Calculations on substitutional Al on the Si site in zircon-type ZrSiO4 (charge 0, spin 1/2, about Cs symmetry, nucleus: Zr with 8 O at 2.07 to 2.30 Å, 2.22 Å from the atom with the most spin) with PBEsol on HSE06 geometries (remark: a lower, rearranged state exists) yield a net spin within the atom's Voronoi cell of -0.009 electrons.
With LAK on r²SCAN geometries, we obtain for an O atom (bonded to 2 Ga and 1 Zn; 3.03 Å from the defect) at an O vacancy with one H 2.5 Å away (charge -1; as H on metal; the missing O was bonded to 1 Ga and 2 Zn; the metals nearest to the vacant site are Ga at 1.6 Å, Zn at 1.7 Å, Zn at 2.2 Å, Ga at 2.9 Å and Ga at 3.3 Å) in amorphous ternary oxide containing gallium and zinc in a mole ratio of 1 to 1 (remark: such values missed their lab check; a learned potential made the glass; metals trap two of the electrons) a NQCC C_Q for ¹⁷O of 4.84 MHz.
With r2SCAN, we obtain for an O atom (bonded to 1 In, 1 Ga and 1 Zn; to 2 In, 1 Ga and 1 Zn without the defect; 2.61 Å from the defect) at an O vacancy holding one H (charge -1; as H on metal; the missing O was bonded to 2 In and 2 Zn; nearest metals Zn at 1.7 Å, Zn at 1.9 Å, In at 2.4 Å, Zn at 2.5 Å and Ga at 3.2 Å) in amorphous In-Ga-Zn-O (In:Ga:Zn = 3:1:1) (remark: such values missed their lab check; a learned potential made the glass; it may ionize in a larger cell; metals trap two of the electrons, and in HSE06 such forms are almost never as stable as charge +1; includes a lasting rearrangement of the glass) a NQCC C_Q for ¹⁷O of 5.35 MHz and a quadrupole asymmetry parameter η of 0.54.
With rev-vdW-DF2, we obtain for an ordered monolayer of the thiol C12H10S (R-SH → RS* + ½ H2, R = biphenyl-4-yl) on bare Rh(111) (3.22 molecules per nm², 1 per cell) (remark: this kind of calculation missed its lab check) an adlayer thickness from the outermost atom of the uncoated surface to that of the adsorbates, disregarding hydrogen of 7.9 angstrom.
Calculations on a H interstitial complexed with substitutional W on the Hf site in HfZrO4 (Pc) (polar orthorhombic phase, Hf and Zr in alternate (001) planes, charge 0, spin 1/2, about C1 symmetry, nucleus: Zr with 7 O at 2.04 to 2.26 Å, 3.49 Å from the atom with the most spin) with r²SCAN on HSE06 geometries yield a net spin within the atom's Voronoi cell of 0.004 electrons.
Calculations on a single Mo adatom on Al(111) with In in a quarter of its top layer with RPBE (remark: not checked against measurements; the adatom is metastable, as it's lower once it enters or rearranges the surface; functionals disagree on its spin; the added element's arrangement is assumed) yield a lowest hopping diffusion barrier of 0.763 eV and a barrier for replacement of a surface-layer atom by the adatom (exchange process) of 0.764 eV.
Calculations on an In atom (bonded to 6 O; 3.90 Å from the defect) at an O vacancy holding one H (charge +1; as H on metal; the missing O was bonded to 3 In and 1 Ga; nearest metals In at 2.1 Å, Ga at 2.2 Å, In at 2.2 Å, In at 2.5 Å and In at 3.4 Å) in amorphous ternary oxide containing indium and gallium in a mole ratio of 3 to 1 with LAK on r²SCAN geometries (remark: such values missed their lab check, which had only other elements; a learned potential made the glass; the sign means little, as η is near 1) yield a quadrupole coupling constant C_Q of ¹¹⁵In of -186 MHz.
With LDA on r²SCAN+rVV10 geometries, we obtain for ferroelectric orthorhombic (Pca2_1) Hf0.5Zr0.5O2(111) sandwiched between short-circuited Pt(111) electrodes (6 cation planes thick, ordered alloy, fcc Pt strained to fit the film, abrupt single-domain model, polarization counted from cubic fluorite, with W in place of all the outermost cations and 1 O added for each outermost cation at its top interface) (remark: not checked against measurements; an electrode reconstructed) an energy asymmetry between the polar states, E(Pup) − E(P_down) of 0.08 J/m^2.
Calculations on an O vacancy near the interface of SiO2 on Si-strained Si0.75Ge0.25(001) (5.7 Å into the amorphous SiO2 from interface 1, total charge 0, reaction: Si-Si + HF → Si-F + H-Si) with HSE06 (remark: one path at one site in one model; an end point may not be fully relaxed; not checked against measurements) yield an energy at the top of the minimum-energy path relative to the unreacted neutral site and isolated HF of 1.46 eV and an energy of the final state with respect to the neutral site plus free HF of -2.41 eV.
Calculations on gaseous NbCl5(thf) (name: pentachloro(tetrahydrofuran)niobium) with binary-encounter-Bethe (BEB) theory on Hartree-Fock orbitals with an ωB97M-V threshold (remark: not checked against measurements) yield a k_ion (Maxwellian electrons, kBT = 2 eV) of 3.8e-16 m³/s, a k_ion (Maxwellian electrons, kBT = 3 eV) of 4.1e-15 m³/s, a k_ion (Maxwellian electrons, kBT = 5 eV) of 3.2e-14 m³/s and a k_ion (Maxwellian electrons, kBT = 10 eV) of 1.9e-13 m³/s.
With r²SCAN ΔSCF on r²SCAN+rVV10 geometries, we obtain for a Zn atom (bonded to 2 C, and to O of the surface) of intact adsorbed ZnEt2 on amorphous InGaZnO4 bearing 6.9 OH groups per square nanometer (at a coverage of 0.43/nm²) (remark: its lab check passed, but had no case like this; one small patch, and a learned potential made the glass; the surface is metastable, as it has a lower form; its calibration, in a metal, may not carry over) a Zn 2p3/2 binding energy (referenced to the vacuum level of the adsorbate-free surface, calibrated to one measured line) of 1026.44 eV.
With HSE06-D3(BJ)//r²SCAN+rVV10, we obtain for the reaction O-H* + VCl4 → O-VCl3* + HCl (first ligand exchange) on hydroxylated m-HfO2(-111), OH_t = 2.3 nm⁻² and OH_br = 2.3 nm⁻² (t = terminal, br = bridging) (A = 1.31 nm² per surface cell) (remark: not checked against measurements) an energy of reaction from isolated reactants to isolated products, at the best site identified of -2.34 eV.
With optB88-vdW//rev-vdW-DF2, we obtain for the surface reaction SiClI2(ads) → SiClI(ads) + I(ads) on ScSi(010) with mixed Sc/Si termination (c < a < b) (remark: the same calculation in rev-vdW-DF2 missed its lab check; further bonds break past the saddle) a barrier height from the adsorbed reactant to the transition state of 0.02 eV.
Calculations on an O atom (bonded to 1 Ga and 3 Zn; 2.80 Å from the defect) at an O vacancy holding one H (charge -1; as H on metal; the missing O was bonded to 2 Ga and 1 Zn; nearest metals Ga at 1.6 Å, Zn at 2.0 Å, Ga at 2.9 Å, Zn at 3.0 Å and Zn at 3.3 Å) in amorphous Ga-Zn oxide (Ga:Zn = 1:5) with LAK on r²SCAN geometries (remark: such values missed their lab check; a learned potential made the glass; metals trap two of the electrons, and in HSE06 such forms are almost never as stable as charge +1; the sign means little, as η is near 1) yield a NQCC C_Q for ¹⁷O of -2.33 MHz.
Calculations on the reaction Ti(N(CH3)2)2* → Ti(CH3NCH2)(N(CH3)2)* + H* on Si/Ti-terminated Ti5Si3(0001) with harmonic transition-state theory on r²SCAN+rVV10//rev-vdW-DF2 (remark: the same calculation in rev-vdW-DF2 missed its lab check on barriers; run without spin, with rev-vdW-DF2's change with spin added; the program warned about an electronic state) yield a log10 k_fwd (s⁻¹) at 200 °C of 13.0, a log10 k_fwd (s⁻¹) at 300 °C of 13.1, a log10 k_fwd (s⁻¹) at 400 °C of 13.1 and a log10(k_rev/s⁻¹) at 300 °C, per site at unit coverages of -3.1.
With HSE06 on r²SCAN geometries, we obtain for an O atom (bonded to 2 In and 2 Zn; to 1 In and 3 Zn without the defect; 1.57 Å from the defect) at an O vacancy (charge +2; the missing O was bonded to 2 In and 2 Zn; nearest metals Zn at 1.9 Å, In at 1.9 Å, Zn at 2.0 Å, In at 2.5 Å and Zn at 3.0 Å) in amorphous ternary oxide containing indium and zinc in a mole ratio of 1 to 2 (remark: such values missed their lab check; a learned potential made the glass) a NQCC C_Q for ¹⁷O of -2.66 MHz.